{"formula": "α-Al2O3", "sg": "R-3c", "case": "Ge on Al's site, charge 0, spin 1/2, about C3 symmetry, nucleus: Al with 6 O at 1.85 to 1.97 Å, 3.59 Å from the atom with the most spin, mean of 3 alike", "xc": "r2SCAN on HSE06 geometries", "remark": "this charge is never the stable one", "²⁷Al C_Q [MHz]": 2.15, "N↑ − N↓ in the atom's Voronoi cell [electrons]": 0.002}
{"formula": "gaseous InCl3", "xc": "HSE06-D3(BJ)//r2SCAN+rVV10", "remark": "only r2SCAN+rVV10 has a lab check's verdict", "ΔE_dim per dimer, negative when the dimer is bound [eV]": -1.30}
{"formula": "amorphous oxide with a metal composition of In:Ga:Zn = 2:1:1", "case": "O atom (bonded to 3 In and 1 Zn; 3.89 Å from the defect) at interstitial H (charge -1; as a hydroxyl; nearest metals Ga at 2.4 Å, Zn at 2.5 Å, In at 2.6 Å, Zn at 2.7 Å and Ga at 3.1 Å)", "xc": "r2SCAN meta-GGA", "remark": "such values missed their lab check; a learned potential made the glass; metals trap two of the electrons, and in HSE06 such forms are almost never as stable as charge +1; includes a lasting rearrangement of the glass", "¹⁷O quadrupole coupling constant (C_Q) [MHz]": 1.58, "quadrupole asymmetry parameter η": 0.47}
{"formula": "(2×2)-O/Ru(0001) (0.25 ML, hcp hollow)", "case": "C atom (bonded to 3 C and Ru; one of 3 alike) of intact adsorbed (2,4-dimethylpentadienyl)(ethylcyclopentadienyl)ruthenium, coverage 0.99 × 10¹⁴ cm⁻²", "xc": "r2SCAN ΔSCF on r2SCAN+rVV10 geometries", "remark": "its lab check passed, but had no case like this", "C 1s core-electron binding energy (CEBE) from E_F on a scale anchored to one measured line [eV]": 285.33}
{"formula": "InGaZnO4", "sg": "P2/m, No. 10", "case": "manganese substituting for gallium, Ga and Zn ordered in rows, charge +2, spin 1, about Cs symmetry, nucleus: Zn with 4 O at 1.95 to 2.12 Å, 3.38 Å from the atom with the most spin, mean of 2 alike", "xc": "HSE06 hybrid DFT", "remark": "the isotropic part lacks core polarization", "isotropic part of the zinc-67 hyperfine coupling [MHz]": 2.76, "axial component (A∥ − A_iso)/2 of the ⁶⁷Zn hyperfine tensor [MHz]": -0.25}
{"formula": "5-layer stack of BN in Ab Ba Ac Ca Ac stacking", "case": "stacking listed bottom to top, anions in uppercase", "xc": "DFT-LDA", "remark": "not checked against measurements; the LDA lacks long-range dispersion", "binding energy per pair of adjacent layers [meV Å⁻²]": 10.09}
{"formula": "a-Si3N4 with 4.3 NH2/nm² and 4.3 NH/nm²", "case": "reaction N-H* + HfCp(OMe)3 → N-Hf(C5H5)(OMe)2* + MeOH (HfCp(OMe)3 = (cyclopentadienyl)trimethoxohafnium) at a full inhibitor layer of acetic acid (bound by AcOH + NH2* → C2H3O2* + NH3; 4.3 per nm²), less one molecule per cell,, A = 1.16 nm² per cell", "xc": "ωB97M-V//r2SCAN+rVV10", "remark": "not checked against measurements; its edge-sharing tetrahedra may be unusually reactive; one patch of a glass that a learned potential made; the slab has a lower form", "transition-state energy relative to the separated reactants [eV]": -0.22, "barrier height measured from the adsorbed state [eV]": 0.91, "TS energy on the inhibited surface relative to that on the uninhibited surface, each at its best site [eV]": 0.39, "ΔE, separated reactants → adsorbed products [eV]": -0.40, "energy of the separated products relative to the separated reactants [eV]": -0.29}
{"formula": "amorphous oxide with a metal composition of In:Ga:Zn = 3:2:1", "case": "Zn atom (bonded to 4 O at 1.94 to 2.14 Å), defect-free quenched configuration #1", "xc": "r2SCAN meta-GGA", "remark": "such values missed their lab check; a learned potential made the glass", "⁶⁷Zn quadrupole coupling constant (C_Q) [MHz]": 30.6, "quadrupole asymmetry parameter η": 0.21}
{"formula": "w-Al0.67Sc0.33N:Ga with Ga at 33.3% of cation sites", "case": "zero pressure, one Sc16Al16Ga16N48 SQS", "xc": "r2SCAN+rVV10", "stiffened longitudinal acoustic velocity along c [km s⁻¹]": 7.83}
{"formula": "clean (110) surface of RuAl", "case": "C atom (bonded to H, 2 C and Ru; one of 4 alike) of intact adsorbed tricarbonyl(1,3-cyclohexadiene)ruthenium, coverage 1.00 × 10¹⁴ cm⁻²", "xc": "r2SCAN ΔSCF on r2SCAN+rVV10 geometries", "remark": "its lab check passed, but had no case like this", "C 1s core-electron binding energy (CEBE) from E_F on a scale anchored to one measured line [eV]": 283.80}
{"formula": "CO on Te's site in free-standing monolayer 2H-MoTe2", "xc": "HSE06 hybrid DFT", "remark": "may be a broken-symmetry spin state; such sites, shapes and spins missed their lab check", "M_tot (spin only, q = -2) [μB]": 0.0}
{"formula": "amorphous SiO2 film surface with an areal OH density of 4.1/nm²", "case": "reaction O-H* + HfCp(NMe2)3 → O-Hf(C5H5)(NMe2)2* + HNMe2 (HfCp(NMe2)3 = (cyclopentadienyl)tris(dimethylamido)hafnium) at a full inhibitor layer of (dimethylamino)trimethylsilane (bound by SiMe3(NMe2) + H* → SiC3H9* + C2H7N; 2.8 per nm²), 1.45 nm² periodic slab, gas held at 10 Pa", "xc": "transition-state theory on rev-vdW-DF2//r2SCAN+rVV10", "remark": "not checked against measurements; a spectator ligand has slipped on or left its metal; from a constrained structure, not a true saddle; one patch of a glass that a learned potential made; the slab has a lower form; with estimated vibrations", "log10 of the net rate per site in s⁻¹ at 150 °C, ignoring competing reactions": -29.9, "log10 of the net rate per site in s⁻¹ at 250 °C, ignoring competing reactions": -25.1, "log10 of the net rate per site in s⁻¹ at 350 °C, ignoring competing reactions": -21.9}
{"formula": "Si–H bond cleavage by aqueous H3PO4 in Si(OSiH3)3-H (a cluster model of the native oxide on Si)", "case": "1 M etchant, 3 more waters treated explicitly, associative channel", "xc": "PBE0-D3(BJ)/SMD//B3LYP-D4", "remark": "this method missed its lab check; the change with temperature is unreliable", "base-10 logarithm of the per-bond Eyring rate in s⁻¹ at 80 °C and an etchant concentration of 1 mol L⁻¹": -3.5, "base-10 logarithm of the per-bond Eyring rate in s⁻¹ at 160 °C and an etchant concentration of 1 mol L⁻¹": -2.7}
{"formula": "gaseous Rh(NMe2)2⁺", "case": "cation of: bis(dimethylamido)rhodium", "xc": "ωB97M-V//ωB97X-D3(BJ)", "remark": "a ground state's spin is unsure; spin-contaminated", "spin multiplicity of the lowest electronic state": 1}
{"formula": "amorphous oxide with a metal composition of In:Ga:Zn = 1:2:1", "case": "O atom (bonded to 1 In and 2 Ga; 2.70 Å from the defect) at an O vacancy holding two H (charge +2; as one H on metal and a hydroxyl; the missing O was bonded to 1 In, 2 Ga and 1 Zn; nearest metals Zn at 1.8 Å, In at 2.0 Å, Ga at 2.4 Å, Ga at 2.8 Å and Ga at 3.2 Å)", "xc": "LAK on r2SCAN geometries", "remark": "such values missed their lab check; a learned potential made the glass; includes a lasting rearrangement of the glass", "¹⁷O quadrupole coupling constant (C_Q) [MHz]": 4.98}
{"formula": "Mo(NH3)I*-to-Mo(NH2)(HI)* conversion on Mo/N-terminated beta-Mo2N(001)", "xc": "rev-vdW-DF2", "remark": "this method puts whole depositions too far uphill", "reaction energy at infinite separation of the adsorbed species [eV]": 1.40}
{"formula": "Ba-substituted perovskite SrTiO3 (4 Ba on Sr sites per 8 formula units)", "case": "one quasi-random cell, (001) film clamped to the lattice of SrMoO3, space group Cc, pseudocubic axes a ≤ b, single domain at 0 K and fixed strain", "xc": "DFT-LDA", "remark": "the same calculation in r2SCAN+rVV10 missed its lab check; a very soft mode makes the permittivity uncertain normal to the film; functionals disagree over twofold along one direction; for one orientation of the dopants; the cell is polar, so this may be a frozen ferroelectric's response; omits the quantum motion that keeps real SrTiO3 non-polar", "minimum eigenvalue of the total (electronic + ionic) dielectric tensor": 84.7, "middle eigenvalue of ε_static": 151, "maximum static dielectric eigenvalue ε_max": 590}
{"formula": "amorphous oxide with a metal composition of In:Ga:Zn = 3:1:2", "case": "In atom (bonded to 6 O at 2.14 to 2.23 Å), defect-free quenched configuration #7", "xc": "LAK on r2SCAN geometries", "remark": "such values missed their lab check, which had only other elements; a learned potential made the glass; the sign means little, as η is near 1", "¹¹⁵In C_Q [MHz]": -111}
{"formula": "Y in place of Hf paired with a vacancy of O at the 180° domain wall on (010) in polar orthorhombic (Pca21) HfO2", "case": "with the tetragonal pattern kept and the polar layers in register, charge +1, defect at (0, 0, 0) and (0.25, -0.25, -0.25) of the non-polar parent's cell, 3-fold O site, one defect per 53 Å² of wall", "xc": "r2SCAN+rVV10", "remark": "not checked against measurements; uncorrected for its images' field, which can attract the wall; the defect changes its form as the wall passes", "defect energy offset between the two domains, magnitude [eV]": 0.111}
{"formula": "isolated Cu atom on free-standing monolayer 1H-MoS2 with one Re-for-Mo substitution", "case": "adsorbed state, 81-atom supercell of the sheet", "xc": "r2SCAN+rVV10", "energy of the highest occupied state referenced to the atom-side vacuum level [eV]": -4.50, "LUMO energy relative to the vacuum level on the atom's side [eV]": -4.21}
{"formula": "hydroxylated m-HfO2(-111) slab with 2.3 singly coordinated and 2.3 bridge-bonded OH groups per nm² of surface", "case": "C atom (in C12H14Hf; bonded to 3 C and Hf; C-C 1.41 to 1.49 Å, C-Hf 2.61 Å) of the adsorbed product of the step O-H* + O-Hf(MeCp)2(OMe)* → (O)2Hf(MeCp)2* + MeOH (earlier: Hf(MeCp)2Me(OMe) binds at O-H and loses Me as CH4), coverage 0.76 × 10¹⁴ cm⁻²", "xc": "PBEsol ΔSCF on r2SCAN+rVV10 geometries", "remark": "its lab check passed, but had no case like this; the product may have lower forms", "E_B(C 1s) (adsorbate-free surface E_vac = 0, calibrated to one experimental line) [eV]": 290.16}
{"formula": "ordered Ge0.25Si0.75", "sg": "P-4m2, No. 115", "case": "strontium substituting for germanium, ordered phase of the alloy", "xc": "HSE06 hybrid DFT", "nearest-neighbor Sr-Si distance (charge state -2) [Å]": 3.01, "strontium displacement from the lattice site in the -2 charge state [Å]": 1.09}
{"formula": "Ru substituting for Al at the coincidence interface of RuAl(110) with Si-terminated 3C-SiC(111)", "case": "substituting on the most open Al site, one antisite atom per 1.64 nm², matched at 13:20 surface cells, rotated by 16.1°, SiC strained by 0.8% and -1.3%", "xc": "r2SCAN meta-GGA", "remark": "not checked against measurements; an idealized interface, with no sites tried inside the SiC; the host has moments that may be an artifact", "segregation energy relative to a substitutional site in bulk RuAl (negative = favorable segregation) [eV]": -0.01}
{"formula": "pair of neutral Fe and Nb atoms in vacuum", "case": "energetically most favorable electronic state identified", "xc": "scalar-relativistic r2SCAN", "HOMO energy at 0.25 Å [eV]": -4.50, "HOMO energy at 0.3 Å [eV]": -5.18, "HOMO energy at 0.35 Å [eV]": -6.06, "HOMO energy at 0.4 Å [eV]": -6.05, "HOMO energy at 0.45 Å [eV]": -4.80, "HOMO energy at 0.5 Å [eV]": -3.08}
{"formula": "aqueous conversion of [SiF2(OH)2] (tetrahedral, singlet) to [SiF2(OH)2(H2O)] (trigonal bipyramidal, singlet)", "case": "balancing H2O in the liquid state", "xc": "ωB97M-V/SMD//B3LYP-D4 with no outer waters", "remark": "not checked against measurements", "ΔG° at 25 °C [kJ mol⁻¹]": 25.0}
{"formula": "W in place of one Si atom in the top plane of the Si-terminated Mo3Si(110) surface", "xc": "RPBE on rescaled rev-vdW-DF2 geometries", "remark": "the same calculation in rev-vdW-DF2 missed its lab check on pure metals", "W-for-Si substitution energy vs. solid tungsten and silicon [eV]": 3.03, "impurity segregation energy, E(this site) − E(same site type 3.2 Å deep) [eV]": 0.99}
{"formula": "hydrogen-terminated Si(001)-2×1 surface with SB steps in the rebonded configuration", "case": "reaction BCl3(g) + H* → BCl2* + HCl(g) (exchange with a surface group; the two bonds swap partners) at a surface Si atom that is rebonded to a step, A = 4.73 nm² per surface cell", "xc": "rev-vdW-DF2//r2SCAN+rVV10", "remark": "not checked against measurements", "ΔE‡ (from the adsorbed state) [eV]": 1.31, "transition-state energy relative to the separated reactants [eV]": 1.02, "energy barrier of the reverse surface reaction, from adsorbed products [eV]": 0.62, "effective energy barrier including the desorption step (largest climb from any state to any later state) [eV]": 1.31}
{"formula": "Ir", "sg": "Fm-3m", "case": "free-standing 0.67 nm thick (111) film, 3 atomic layers, with 7.8 O atoms/nm² adsorbed in an ordered layer on the top face, 300 K, current along [10-1]", "xc": "r2SCAN meta-GGA", "remark": "not checked against measurements; magnetic here, unlike the bulk, perhaps spuriously; functionals differ widely on its moments", "ballistic conductance per unit width [G₀/nm]": 13.1, "ballistic conductance normalised to cross-sectional area [×10¹⁵ S/m²]": 1.52, "per-area ballistic conductance ratio (G/A)/(G/A)_bulk": 0.756, "conductivity relative to bulk at the same constant relaxation time": 0.461, "majority-spin fraction of the ballistic conductance [%]": 54, "fraction of the adsorbate-free film's ballistic conductance along the same lattice direction": 0.721}
{"formula": "gaseous AlH(iBu)", "case": "name: hydrido(isobutyl)aluminium", "xc": "binary-encounter-Bethe (BEB) theory on Hartree-Fock orbitals with an ωB97M-V threshold", "remark": "not checked against measurements", "total ionization cross section at an incident electron energy of 50 eV [Å²]": 14.3, "total ionization cross section at an incident electron energy of 70 eV [Å²]": 14.7, "total ionization cross section at an incident electron energy of 100 eV [Å²]": 14.0, "total ionization cross section at an incident electron energy of 200 eV [Å²]": 10.7, "total ionization cross section at an incident electron energy of 500 eV [Å²]": 6.12, "total ionization cross section at an incident electron energy of 1000 eV [Å²]": 3.67}
{"formula": "dissociative electron capture by gaseous AlCl(OH)2 to form the AlCl(OH)⁻ anion and neutral OH", "xc": "CCSD(T)//ωB97X-D3(BJ)", "remark": "not checked against measurements", "thermodynamic energy threshold E_thr at 0 K [eV]": 3.55}
{"formula": "amorphous In-Zn oxide (In:Zn = 1:3)", "case": "Zn atom (bonded to 3 O; to 4 O without the defect; 2.98 Å from the defect) at interstitial H (charge -1; as a hydroxyl; nearest metals In at 2.3 Å, Zn at 2.4 Å, Zn at 2.6 Å, In at 2.7 Å and Zn at 2.7 Å)", "xc": "LAK on r2SCAN geometries", "remark": "such values missed their lab check; a learned potential made the glass; it may ionize in a larger cell; metals trap two of the electrons, and in HSE06 such forms are almost never as stable as charge +1", "⁶⁷Zn quadrupole coupling constant (C_Q) [MHz]": 21.4}
{"formula": "Pt", "sg": "Fm-3m, No. 225", "case": "free-standing wire, 0.93 nm across and running along [111],, 31 atoms per unit cell, T = 300 K, transport along the wire axis", "xc": "DFT (PBEsol)", "remark": "not checked against measurements; very sensitive to the Fermi level", "conductance in the ballistic limit [G₀]": 9.27, "ballistic conductance normalised to cross-sectional area [×10¹⁵ S/m²]": 1.05, "per-area ballistic conductance ratio (G/A)/(G/A)_bulk": 0.496, "conductivity relative to bulk at the same constant relaxation time": 0.172}